Crystal & System & Functional & Remark & ²⁹Si principal hyperfine coupling constant (smallest in magnitude) [MHz] & ²⁹Si hyperfine parameter A2 (principal values ordered by magnitude) [MHz] & Silicon-29 hyperfine interaction along the principal axis of strongest coupling [MHz] \\
\hline
4H-SiC & silicon vacancy adjacent to a carbon-on-silicon antisite (VSi–CSi), 4H polytype, charge -1, spin 3/2, on the hexagonal site of Si and the quasi-cubic site of Si, about Cs symmetry, nucleus: Si with 4 C at 1.87 to 1.92 Å, 1.88 Å from the atom with the most spin, mean of 2 alike & DFT-HSE06 & the isotropic part lacks core polarization & 11.9 & 12.1 & 12.9 \\
α-quartz SiO2 & gallium atom occupying a silicon lattice site adjacent to a carbon atom occupying an oxygen lattice site (GaSi–CO), charge 0, spin 1/2, about C1 symmetry, nucleus: Si with 3 O at 1.61 to 1.62 Å and 1 C at 1.83 Å, 1.83 Å from the atom with the most spin & DFT-HSE06 & the isotropic part lacks core polarization & 41.0 & 49.6 & 52.5 \\
diamond cubic Si & substitutional magnesium (MgSi), charge 0, spin 1, about C3v symmetry, nucleus: Si with 4 Si at 2.34 to 2.36 Å, 5.78 Å from the atom with the most spin, mean of 3 alike & DFT-HSE06 & the isotropic part lacks core polarization & -1.16 & -1.33 & -3.08 \\
β-Si3N4 & interstitial hydrogen adjacent to the nitrogen vacancy (H_i–V_N), charge -3, spin 1/2, on the N site with 3 Si at a mean 1.74 Å, about Cs symmetry, nucleus: Si with 4 N at 1.71 to 1.75 Å, 5.01 Å from the atom with the most spin, mean of 2 alike & DFT-HSE06 & the isotropic part lacks core polarization & -58.3 & -58.5 & -66.1 \\